{"compound": "zinc-blende GaSb", "space_group": "F-43m", "system": "(110) surface, 8.8 Å film", "method": "PET-OMat-S+D3(BJ) (machine-learned potential)", "surface energy [J/m²]": 0.67}
{"compound": "AlNbN2", "space_group": "R-3m", "system": "(11-20) surface, 8.7 Å film", "method": "PBEsol", "surface energy [J/m²]": 2.88}
{"compound": "SnZnAsSb", "space_group": "R3m", "system": "(11-20)-oriented surface, t_film = 10.6 Å", "method": "PET-MAD-S 1.6 (machine-learned potential)", "surface energy [J/m²]": 0.57}
{"compound": "tetragonal HfO2", "system": "(100)-oriented surface, t_film = 3.6 Å", "method": "PBEsol", "surface energy [J/m²]": 1.04}
{"compound": "A-type Y2O3", "space_group": "P-3m1", "system": "(0001) surface, 17.7 Å film", "method": "PBE", "surface energy [J/m²]": 0.71, "experiment": "Y2O3 (cubic, Ia-3): mean surface energy = 1.66 J/m² (surface enthalpy)"}
{"compound": "Al2InSb3", "space_group": "Imm2", "system": "(100)-oriented surface, t_film = 8.9 Å", "method": "PBEsol+D3(BJ)", "remark": "doubtful: it includes the strain energy of another functional's geometry", "surface energy [J/m²]": 0.80}
{"compound": "TiHfGe2Si2", "space_group": "F222", "system": "(110)-oriented surface, t_film = 6.6 Å", "method": "AM05", "remark": "doubtful: it includes the strain energy of another functional's geometry", "surface energy [J/m²]": 1.78}
{"compound": "NiFeB2", "space_group": "Pmn21", "system": "(010)-oriented surface, t_film = 5.2 Å", "method": "PBE", "remark": "doubtful", "surface energy [J/m²]": 2.37}
{"compound": "FeCo3", "space_group": "Pmmm", "system": "(110) surface, 4.0 Å film", "method": "EAM (force field)", "surface energy [J/m²]": 1.84}
{"compound": "Sn4Pd", "space_group": "Ccce", "system": "(110)-oriented surface, t_film = 8.4 Å", "method": "PET-OMAD-S (machine-learned potential)", "surface energy [J/m²]": 0.64}
{"compound": "NiCoFe2", "space_group": "I-4m2", "system": "(100)-oriented surface, t_film = 5.3 Å", "method": "MEAM (force field)", "surface energy [J/m²]": 2.32}
{"compound": "Ga2GeSiO7", "space_group": "Cm", "system": "(010) surface, 4.1 Å film", "method": "r2SCAN+D3(BJ)", "surface energy [J/m²]": 2.08}